Sn₈FeLa₄ in Pmm2; r2SCAN; electronic DOS at the Fermi energy 0.40 per eV per atom
AlTi₆Sb in Amm2; r2SCAN; electronic DOS at the Fermi energy 0.49 per eV per atom
BePt₂Fe in P4/mmm; r2SCAN; electronic DOS at the Fermi energy 0.34 per eV per atom
Y₈As₃PSe₄ in R3̄m; r2SCAN; electronic DOS at the Fermi energy 0.36 per eV per atom
Ir₃Mg₃Gd₂La in Amm2; r2SCAN; electronic DOS at the Fermi energy 0.46 per eV per atom
YSc2N in R-3m; r2SCAN; electronic DOS at the Fermi energy 0.79 per eV per atom
Pt₆MgGe in P4/mmm; r2SCAN; electronic DOS at the Fermi energy 0.64 per eV per atom
Pd₅ZrMg₄ in P4/mmm; r2SCAN; electronic DOS at the Fermi energy 0.45 per eV per atom
SnIn₃Ag₁₂ in P4/mmm; r2SCAN; electronic DOS at the Fermi energy 0.29 per eV per atom
SrMgInSn2 in I-4m2; r2SCAN; electronic DOS at the Fermi energy 0.32 per eV per atom
ZnAgBa₂ in Amm2; r2SCAN; electronic DOS at the Fermi energy 0.82 per eV per atom
BaCa2Zn2Ge2 in R-3m; r2SCAN; electronic DOS at the Fermi energy 0.36 per eV per atom